Simulation summary

## Pnnm Bi2O2S(011) on P4mm PbTiO3(100)
r2SCAN+rVV10 results
work of separation: 0.98 J/m²
shortest distance across: 1.89 Å
interface dipole: -0.97 eV

## AlN(112̄0) on a ScBO₃(101̄1) substrate
r2SCAN+rVV10 results
work of separation: 1.68 J/m²
shortest distance across: 1.80 Å
interface dipole: 1.07 eV

## hexagonal BN(0001) on a LiNbO₂(0001) substrate
r2SCAN+rVV10 results
work of separation: 0.40 J/m²
shortest distance across: 2.38 Å
interface dipole: -0.22 eV

## P63/mmc AuSn(10-11) on P213 CoSi(100)
r2SCAN+rVV10 results
work of separation: 2.09 J/m²
shortest distance across: 2.29 Å
contact potential: 0.04 eV

## Dy(101̄0) on a SmSI(0001) substrate
r2SCAN+rVV10 results
remark: this method failed a lab check: work of separation
work of separation: 0.49 J/m²

## Au(111) on a Sr₂Sn(100) substrate
r2SCAN+rVV10 results
remark: this method failed a lab check: work of separation
work of separation: 1.89 J/m²

## film of Ir(001) on thortveitite-structured Sc₂Si₂O₇(110)
r2SCAN+rVV10 results
remark: this method failed a lab check: a work of adhesion's change between two substrates
work of separation: 1.24 J/m²
work of adhesion (at most twice the metal's surface energy): 1.24 J/m²
contact angle: 131 degrees

## film of Cu(111) on Ta-terminated ε-Fe2N-structured Ta₂N(101̄1)
r2SCAN+rVV10 results
work of separation: 3.81 J/m²
work of adhesion (at most twice the metal's surface energy): 3.71 J/m²
contact angle: 0 degrees
spacing: 1.70 Å